Calculated properties

KAuSe (Cmcm), As on Se's site by r²SCAN+rVV10 with HSE06 band edges -> unpaired electrons (charge +1) 0.00, unpaired electrons (charge 0) 1, unpaired electrons (charge -1) 0.00
CrVO4-type indium orthophosphate, S<sub>O</sub>, on the 8g position, fractional coordinates 0.24, 0.47, 0.25 by r²SCAN with HSE06 band edges -> unpaired electrons (charge +1) 1, unpaired electrons (charge 0) 0.00